Calculated properties

* FeSiTa [No. 62]: r²SCAN+rVV10 E_form -0.54 eV per atom
* Li7Mn16O32 [No. 1]: r²SCAN+U magnetic moment 0.00 μ_B/atom
* CLuRh3 [No. 221], (111) surface: r²SCAN+rVV10 vacuum work function 4.79 eV
* AsHg [No. 164]: r²SCAN+D4 E_form 0.02 eV per atom
* Hf12ZrN7 [R-3]: PBEsol magnetic moment 0.00 μ_B/atom
* monoclinic Ga2S3 [No. 9]: DD-r²SCANH with spin-orbit coupling theoretical bandgap energy 3.51 eV; vs experimental value: band gap = 3.2 eV
* Lu2O5Ti [No. 63]: r2SCAN mass density 7.10 g/cm^3, energy above the convex hull of competing phases 74 meV/atom, cohesive energy 7.03 eV per atom
* Ga6O14Sr5 [No. 14], arsenic incorporated on the gallium sublattice (As_Ga): the study of a defect (r²SCAN, against HSE06's band edges) defect formation energy at mid-gap under the most favorable growth conditions 0.41 eV
* AgIrMg2 [No. 123]: r²SCAN+rVV10 cell volume per atom 16.1 Å³/atom
* N4Sr3W [No. 31]: HSE06 theoretical bandgap energy 3.13 eV
* Cd4HgTe5 [No. 160], (11-20) surface: r²SCAN+rVV10 surface energy 0.35 J m-2
* Cu8TlAl27As18Se18 [P-4m2]: HSEsol theoretical SOC-corrected band gap 1.13 eV, mass density 4.35 g/cm^3, energy above the convex hull of competing phases 38 meV/atom
* Ni6ScZn6 [No. 71], (010) surface: RPBE hydrogen adsorption energy calculated with the RPBE functional -0.54 eV, sulfur adsorption energy calculated with the RPBE functional -1.68 eV, ΔE_H* − ΔE_S* (RPBE) 1.14 eV
* Bi2Mg4O9 [No. 165], (01-12) surface: band alignment in G0W0 (on r²SCAN's bands) E_vac − E_VBM at the G0W0 level 7.97 eV, electron affinity χ at the G_0W_0 level 4.60 eV
* LaMg2Cu9 [P63/mmc]: r2SCAN bulk modulus K 106 GPa
* NS3Sm3 [No. 62]: a fit to the RPA's screening (on r²SCAN's bands) range-separation parameter of the model dielectric function 1.27 Å⁻¹
* In10S14Sn [No. 6]: r2SCAN magnetic moment 0.00 μ_B/atom
* S4SbSc5 [No. 71]: r2SCAN (remark: metallic, and in good metals electrons carry most of the heat) Debye velocity vD 3.93 km/s, highest acoustic velocity v_max over all propagation directions 7.39 km/s, minimum acoustic velocity v_min over all propagation directions 2.89 km/s, characteristic acoustic impedance of the polycrystalline material 26.1 MRayl, minimum lattice thermal conductivity at room temperature (Cahill model) 0.92 W m⁻¹ K⁻¹
* AgSb2Te4 [No. 166]: r²SCAN+D4 magnetic moment 0.00 μ_B/atom
* Cs6SBr4 [R-3c]: EOM-CCSD mean photon energy of the F-centre absorption band by equation-of-motion CCSD 1.86 eV, EOM-CCSD energy of the lowest component of the F-centre absorption band 1.55 eV, F-band splitting from EOM-CCSD 0.66 eV
* CuPd [No. 141]: r2SCAN bulk modulus K 173 GPa
* TlBi2Te4 [R-3m]: r²SCAN+rVV10 shear modulus G 6 GPa, tensile modulus 17 GPa
* Ti4Ta2Nb5 [P-1]: r2SCAN mass density 8.68 g/cm^3, energy above the convex hull of competing phases 42 meV/atom, cohesive energy 6.03 eV per atom, total density of states (TDOS) at EF 1.46 per eV per atom
* Te17Se12 [P1]: r²SCAN+rVV10 shear modulus G 6 GPa, tensile modulus 15 GPa
* Be2Se3Zn [No. 9]: r2SCAN shear modulus G 46 GPa, tensile modulus 114 GPa
* Y2O3 [R-3]: r2SCAN area-weighted mean surface energy from the Wulff construction 1.365 J m-2, fraction of the Wulff shape covered by the predominant {hkl} family 19 %, flatness of the Wulff polyhedron 1.03, elongation of the equilibrium morphology 1, Wulff crystal sphericity 0.94, E_f of a 5 nm nanoparticle -3.680 eV per atom; vs experimental value: Y2O3 (cubic, Ia-3): mean surface energy = 1.66 J/m² (surface enthalpy)
* GeLaS3 [No. 14]: r²SCAN+rVV10 mass density 4.34 g/cm^3, energy above the convex hull of competing phases 25 meV/atom, cohesive energy 4.96 eV per atom
* CsGeI3 [R3m]: r²SCAN+rVV10 shear modulus G 9 GPa, tensile modulus 22 GPa
* AsTeTi [No. 71]: r²SCAN+rVV10 mass density 6.92 g/cm^3, energy above the convex hull of competing phases -14 meV/atom, cohesive energy 4.29 eV per atom, total density of states (TDOS) at EF 0.11 per eV per atom
* Ca6Hg5Tl [No. 71]: r²SCAN+rVV10 cell volume per atom 26.3 Å³/atom
* rhombohedral FLaO [No. 166]: r2SCAN shear modulus G 54 GPa, tensile modulus 140 GPa
* CrNi3Sb4 [No. 164], (10-11) surface: r2SCAN vacuum work function 4.73 eV